First-principles data

compound  space group  theory  result
Ni2IrZn  #65  DFT-r2SCAN  net spin moment 0.00 μB/atom
KNaBi2Cl8  #10  r2SCAN+rVV10 shifted to the HSE06 gap  direct absorption edge (α = 1 μm⁻¹) 3.76 eV; calculated energy difference ΔE (absorption onset minus band gap) 0.41 eV; direct absorption edge (α = 10 μm⁻¹) 4.99 eV; direct absorption coefficient at 589 nm 0.00 per μm; theoretical maximum power conversion efficiency of a 0.5 μm thick solar cell from direct absorption 0.3 %